DFT results

Formula	Space group	Case	Method	Remark	Result
WVO4	I-4m2, No. 119	at 5 GPa	PET-MAD-S 1.6 (machine-learned potential)	-	V/N 10 Å³ per atom
HfNb2WN2	P4mm, No. 99	-	PW91	-	DOS near EF (about ±0.2 eV) 0.789 states/eV per atom
Mg6As3Bi	R-3m	-	DFT-PBE	doubtful: it includes the strain energy of another functional's geometry	ΔEf -0.3 eV per atom
Hf2ZrTiO8	P-42m, No. 111	-	DFT-r2SCAN	doubtful	electron effective mass m* 2.01 m₀
ordered Zr0.25Ti0.75O2	P2/m, No. 10	-	GW (G₀W₀@PBE)	-	theoretical bandgap energy 3.3 eV
InGaAs2	Cm	-3% biaxial strain in the (001) plane, other dimensions held	DFT-PBEsol	-	⟨dNN⟩ 2.450 Å; minimum first-shell distance around In 2.549 Å; maximum first-shell In–neighbour separation r_max 2.614 Å
V3MoNi8	C2/m, No. 12	-	MACE-MPA-0 (machine-learned potential)	-	lowest optical phonon frequency at Γ (imaginary shown as negative) 96.42 cm⁻¹
In6Sb5N	P31m, No. 157	-1.2% biaxial strain in the (0001) plane	DFT-r2SCAN	-	DOS near EF (about ±0.4 eV) 0.071 states/eV per atom; elastic strain energy 3.292 meV/atom; ⟨σ∥⟩ (tension positive) -1.376 GPa